Formula; Symmetry; Case; Theory; Remark; Result
Ga2Nb3; #127; at the lattice parameters of Hf3Ga2; r²SCAN+SOC; -; electronic density of states near the Fermi level (within about 0.2 eV) 0.456 states/eV per atom
A-type Pu2O3; -; -; HSE06; doubtful; "electronic density of states near the Fermi level (within about 0.2 eV) 0.361 states/eV per atom; spin polarization near EF 100 %"
Al2Co4NbTa; #123; -; HSE06; -; "electronic density of states near the Fermi level (within about 0.2 eV) 0.132 states/eV per atom; spin polarization near EF 88.28 %; highest spin magnetic moment among all atomic sites 1.337 Bohr magnetons"
Co2Ca2SiN; #71; -; MS1; -; electronic density of states near the Fermi level (within about 0.2 eV) 0.477 states/eV per atom
TiLa2N2Te2; #139; -; WC; -; electronic density of states near the Fermi level (within about 0.2 eV) 0.048 states/eV per atom
Mo7RhNi2; P3m1; on the lattice of Ru7RhNi2; optB88-vdW; -; electronic density of states near the Fermi level (within about 0.2 eV) 0.942 states/eV per atom
CuAl2; #139; -; r²SCAN-L; -; "electronic density of states near the Fermi level (within about 0.2 eV) 0.341 states/eV per atom; Fermi velocity averaged over the Fermi surface 11.23 10⁵ m/s; energy relative to the I4/mcm phase 48.28 meV atom⁻¹"
V5Te4; I4/m; +0.75% shear strain between [001] and [110]; PBEsol; -; "electronic density of states near the Fermi level (within about 0.2 eV) 0.680 states/eV per atom; spin polarization near EF -5.59 %; highest spin magnetic moment among all atomic sites 0.107 Bohr magnetons; energy relative to the unstrained structure 0.146 meV atom⁻¹; shear stress component 0.328 GPa"